Computed values

Formula; System; Functional; Remark; Result
bare Cu(110) surface; "tetrakis(dimethylamido)hafnium adsorbed on a full inhibitor layer of aniline (bound by aniline → C6H6N* + ½ H2; 3.7 per nm²), less one molecule per cell,, lateral cell area: 1.08 nm²"; transition-state theory on rev-vdW-DF2//r2SCAN+rVV10; "not checked against measurements; with estimated vibrations"; "Arrhenius E_des for intact molecular desorption at 250 °C 1.01 eV; common logarithm of k_des in s⁻¹ for the molecularly adsorbed species leaving intact at 150 °C 10.3; common logarithm of k_des in s⁻¹ for the molecularly adsorbed species leaving intact at 250 °C 12.6"
a-HfO2 with a surface OH coverage of 6.7 per nm²; "reaction O-[C3H9Si]* + ZrCl4 → O-ZrCl3* + [C3H9Si]Cl at a full inhibitor layer of (dimethylamino)trimethylsilane (bound by SiMe3(NMe2) + H* → SiC3H9* + C2H7N; 2.5 per nm²), less one molecule per cell,, lateral cell area: 1.19 nm²"; optB88-vdW//r2SCAN+rVV10; "not checked against measurements; one patch of a glass that a learned potential made"; "ΔE‡ relative to the separated reactants 0.02 eV; reaction barrier from the adsorbed state 2.13 eV; ΔEr for forming the adsorbed products from the non-interacting reactants -1.05 eV; overall reaction energy, separated reactants to separated products -0.43 eV"
NH2/OH/NH-terminated amorphous Si2N2O (1.7, 3.4 and 3.4 groups/nm², respectively); "tetrakis(dimethylamido)hafnium adsorbed on a full inhibitor layer of (dimethylamino)trimethylsilane (bound by SiMe3(NMe2) + H* → SiC3H9* + C2H7N; 2.5 per nm²), less one molecule per cell,, in-plane cell area 1.18 nm², pressure of the gas 10 Pa"; transition-state theory on optB88-vdW//r2SCAN+rVV10; "not checked against measurements; one patch of a glass that a learned potential made; the slab has a lower form; with estimated vibrations"; log10 of the equilibrium fractional coverage of the molecular (non-dissociated) precursor state at 250 °C, ignoring its reactions -5.2
amorphous SiO2 with 4.1 OH per nm²; "MoCl5 adsorbed on a full inhibitor layer of phenol (bound by phenol + OH* → C6H5O* + H2O; 4.1 per nm²), 1.45 nm² cell, gas at 10 Pa"; transition-state theory on HSE06-D3(BJ)//r2SCAN+rVV10; "not checked against measurements; one patch of a glass that a learned potential made; the slab has a lower form; with estimated vibrations"; log10 of the equilibrium fractional coverage of the molecular (non-dissociated) precursor state at 400 °C, ignoring its reactions -7.7
bare Mo(110) surface; "reaction Ta(NtBu)(NMe2)3 → Ta(NtBu)(NMe2)2* + NMe2* (Ta(NtBu)(NMe2)3 = (tert-butylimido)tris(dimethylamido)tantalum) at a full inhibitor layer of (dimethylamino)trimethylsilane (bound by SiMe3(NMe2) → SiC5H14N* + ½ H2; 2.0 per nm²), in-plane cell area 1.54 nm², pressure of the gas 10 Pa"; transition-state theory on r2SCAN+rVV10; "not checked against measurements; from a constrained structure, not a true saddle; the inhibitors move aside, over an unknown barrier; the product can fall back, so it assumes a further step that takes 1 s; with estimated vibrations"; "log10 of the net rate per site in s⁻¹ at 150 °C, ignoring competing reactions -32.8; log10 of the net rate per site in s⁻¹ at 250 °C, ignoring competing reactions -30.1; log10 of the net rate per site in s⁻¹ at 350 °C, ignoring competing reactions -28.3"
TiN (100), bare; "reaction C4H7O* + H2O → butanal + OH* at a full inhibitor layer of butanal (bound by butanal → C4H7O* + ½ H2; 5.6 per nm²), in-plane cell area 1.78 nm², pressure of the gas 10 Pa"; transition-state theory on rev-vdW-DF2//r2SCAN+rVV10; "r2SCAN+rVV10 missed its lab check on layers' densities and losses; includes a rearrangement of the surface; other bonds change too; the loss may only thin the layer"; "log10 of the net rate per site in s⁻¹ at 150 °C, ignoring competing reactions 4.7; log10 of the net rate per site in s⁻¹ at 250 °C, ignoring competing reactions 4.4; log10 of the net rate per site in s⁻¹ at 350 °C, ignoring competing reactions 4.1; log10 of the net rate per site in s⁻¹ at 450 °C, ignoring competing reactions 3.8"
disordered RuO2 layer on Ru(0001), with 3.8 OH per nm² (a model of ruthenium's native oxide); reaction HfCp(OMe)3 → Hf(C5H5)(OMe)2* + OMe* (HfCp(OMe)3 = (cyclopentadienyl)trimethoxohafnium), in-plane cell area 1.57 nm², pressure of the gas 10 Pa; transition-state theory on r2SCAN+rVV10; "this method missed its lab check on sticking probabilities; includes a change of the surface's moments; includes a rearrangement of the surface; one patch of a glass that a learned potential made; the saddle may be that of another motion; with estimated vibrations"; "log₁₀ of the Arrhenius prefactor for the surface reaction starting from the adsorbed state, in s⁻¹, at 250 °C 12.5; decadic logarithm of the rate coefficient in s⁻¹ for reaction out of the adsorbed state at 250 °C -3.2"
bare Rh(111); reaction MoOCl4 → MoCl4* + O*, 0.99 nm² cell; optB88-vdW//r2SCAN+rVV10; "not checked against measurements; its electronic state is in doubt; r2SCAN+rVV10's magnetism here may be an artefact"; ΔEr for forming the adsorbed products from the non-interacting reactants, with the surface annealed -2.82 eV
bare W(110); "MoO2Cl2 adsorbed on a full inhibitor layer of aniline (bound by aniline → C6H6N* + ½ H2; 2.7 per nm²), less one molecule per cell,, 1.48 nm² cell"; rev-vdW-DF2//r2SCAN+rVV10; not checked against measurements; molecular adsorption energy (negative if bound) -5.16 eV
H–Si(110) (every top-layer Si singly H-terminated); reaction Si-H* + RuO4 → Si-(RuO4·H)*, lateral cell area: 1.25 nm²; rev-vdW-DF2//r2SCAN+rVV10; "r2SCAN+rVV10 missed its lab check on barriers; a lower path may exist"; ΔE‡ relative to the separated reactants -0.20 eV
H-covered Si0.5Ge0.5(100)-(2×1) in which both atoms of every dimer carry one H each; reaction Ge-H* + MoCl5 → Ge-Cl* + MoHCl4, lateral cell area: 1.22 nm²; HSE06-D3(BJ)//r2SCAN+rVV10 with a ωB97M-V cluster correction; "not checked against measurements; one random arrangement of the alloy"; "ΔEr for forming the adsorbed products from the non-interacting reactants -1.13 eV; overall reaction energy, separated reactants to separated products -0.32 eV; energy required to desorb the gaseous product 0.82 eV"
bare Ru(0001) surface; "reaction HfCl4 → HfCl4* (between the inhibitors) at a full inhibitor layer of (dimethylamino)dimethyl(octyl)silane (bound by SiMe2(nOct)(NMe2) → SiC12H28N* + ½ H2; 1.9 per nm²), less one molecule per cell,, in-plane cell area 1.57 nm², pressure of the gas 10 Pa"; transition-state theory on r2SCAN+rVV10; "not checked against measurements; from a constrained structure, not a true saddle; the inhibitors move aside, over an unknown barrier; the reference layer relaxed to a lower form; the top may be a constrained point on the way into the layer; with estimated vibrations"; "log10 of the net rate per site in s⁻¹ at 150 °C, ignoring competing reactions 4.2; log10 of the net rate per site in s⁻¹ at 250 °C, ignoring competing reactions 4.1; log10 of the net rate per site in s⁻¹ at 350 °C, ignoring competing reactions 4.0"
a-Al2O3 (7.2 OH/nm²) bearing O-Ru(EtCp)* formed by O-H* + Ru(EtCp)(dmpd) → O-Ru(EtCp)* + Hdmpd; reaction Ru(EtCp)* + H2 → RuH(EtCp)* + H* (with that H on an atom that held the fragment), lateral cell area: 1.11 nm²; ωB97M-V//r2SCAN+rVV10; "not checked against measurements; one patch of a glass that a learned potential made; the slab has a lower form"; "ΔE‡ relative to the separated reactants 0.82 eV; ΔEr for forming the adsorbed products from the non-interacting reactants 0.06 eV"
bare Co(0001) surface; "reaction Ru(EtCp)(dmpd) → C14H19Ru* + H* (by C-H scission; Ru(EtCp)(dmpd) = (2,4-dimethylpentadienyl)(ethylcyclopentadienyl)ruthenium), in-plane cell area 0.84 nm², pressure of the gas 10 Pa"; transition-state theory on rev-vdW-DF2//r2SCAN+rVV10; "this method missed its lab check on sticking probabilities; a lower, reacted state exists; assumes that the H is carried off; crowded by its periodic images; the saddle may be that of another motion"; "log10 of the net rate per site in s⁻¹ at 150 °C, ignoring competing reactions 3.9; log10 of the net rate per site in s⁻¹ at 250 °C, ignoring competing reactions 3.3; log10 of the net rate per site in s⁻¹ at 350 °C, ignoring competing reactions 2.7; log10 of the net rate per site in s⁻¹ at 450 °C, ignoring competing reactions 2.2"
amorphous MoO3 surface bearing 4.1 OH groups per square nanometer, a model of the native oxide on Mo metal; "reaction O-[C4H12NSi]* + HfCl4 → O-HfCl3* + [C4H12NSi]Cl at a full inhibitor layer of bis(dimethylamino)dimethylsilane (bound by SiMe2(NMe2)2 + H* → SiC4H12N* + C2H7N; 2.0 per nm²), less one molecule per cell,, in-plane cell area 1.46 nm², pressure of the gas 10 Pa"; transition-state theory on optB88-vdW//r2SCAN+rVV10; "not checked against measurements; a surface atom is drawn up, over an unknown barrier; from a constrained structure, not a true saddle; one patch of a glass that a learned potential made; the reference layer relaxed to a lower form; with estimated vibrations"; "log10 of the net rate per site in s⁻¹ at 150 °C, ignoring competing reactions -7.9; log10 of the net rate per site in s⁻¹ at 250 °C, ignoring competing reactions -5.2; log10 of the net rate per site in s⁻¹ at 350 °C, ignoring competing reactions -4.5"
bare cubic TaN(100), distorted; "reaction [C5H4N]* + MoCl5 → Cl* + [C5H4N]MoCl4* at a full inhibitor layer of pyridine (bound by pyridine → C5H4N* + ½ H2; 5.2 per nm²), 1.54 nm² cell, gas at 10 Pa"; transition-state theory on optB88-vdW//r2SCAN+rVV10; "not checked against measurements; a structure isn't fully relaxed; each molecule is taken to wait as the bound ion; from a constrained structure, not a true saddle; the adsorbed precursor is ionized, so this holds only at about one per cell; the ideal slab's distortion is peculiar to this cell; the reference layer relaxed to a lower form; with estimated vibrations"; decadic logarithm of the rate coefficient in s⁻¹ for reaction out of the adsorbed state at 400 °C -28.5
wurtzite-type CoO(0001) surface with a bridging OH coverage of 5.7 nm⁻² (model of the native oxide of Co); reaction O-H* + HfCp2Me2 → O-Hf(C5H5)2Me* + CH4 (HfCp2Me2 = bis(cyclopentadienyl)dimethylhafnium), in-plane cell area 1.40 nm², pressure of the gas 10 Pa; transition-state theory on HSE06-D3(BJ)//r2SCAN+rVV10; not checked against measurements; "Arrhenius activation energy of the gaseous product's desorption step, 250 °C 0.30 eV; lg(k_des/s⁻¹) for gaseous product desorption, T = 250 °C 11.4"
Cu2O(100) with 5.6 bridging OH per nm² (a model of copper's native oxide); "reaction O-[C6H11]* + HfCl4 → O-HfCl3* + [C6H11]Cl at a full inhibitor layer of 3-hexyne (bound by hexyne + H* → C6H11*; 2.8 per nm²), 1.43 nm² cell"; optB88-vdW//r2SCAN+rVV10; "not checked against measurements; a higher saddle may lie on the way; an unconfirmed saddle"; "ΔE‡ relative to the separated reactants 1.98 eV; reaction barrier from the adsorbed state 3.04 eV"
a-InGaZnO4 with a surface OH coverage of 6.9 per nm²; tetrakis(tert-butoxo)hafnium adsorbed, lateral cell area: 2.33 nm²; transition-state theory on optB88-vdW//r2SCAN+rVV10; "not checked against measurements; includes a rearrangement of the surface; one patch of a glass that a learned potential made; the adsorbed molecule has a nearly broken bond; the slab has a lower form"; "Arrhenius E_des for intact molecular desorption at 250 °C 2.78 eV; common logarithm of k_des in s⁻¹ for the molecularly adsorbed species leaving intact at 150 °C -10.5; common logarithm of k_des in s⁻¹ for the molecularly adsorbed species leaving intact at 250 °C -4.1; common logarithm of k_des in s⁻¹ for the molecularly adsorbed species leaving intact at 350 °C 0.1; common logarithm of k_des in s⁻¹ for the molecularly adsorbed species leaving intact at 450 °C 3.2"
unpassivated (111)-oriented CoSi2 with a terminal Si-Co-Si trilayer; "reaction MoCl5 → MoCl4* + Cl* at a full inhibitor layer of (dimethylamino)trimethylsilane (bound by SiMe3(NMe2) → SiC5H14N* + H*; 2.7 per nm²), in-plane cell area 1.10 nm², pressure of the gas 10 Pa"; transition-state theory on rev-vdW-DF2//r2SCAN+rVV10; "not checked against measurements; from a constrained structure, not a true saddle; includes a rearrangement of the surface; other bonds change too; the adsorbed precursor is ionized, so this holds only at about one per cell; the inhibitors move aside, over an unknown barrier; the product can fall back, so it assumes a further step that takes 1 s; the top may be a constrained point on the way into the layer; with estimated vibrations"; "log10 of the net rate per site in s⁻¹ at 250 °C, ignoring competing reactions 1.3; log10 of the net rate per site in s⁻¹ at 400 °C, ignoring competing reactions -1.7; log10 of the net rate per site in s⁻¹ at 550 °C, ignoring competing reactions -4.0"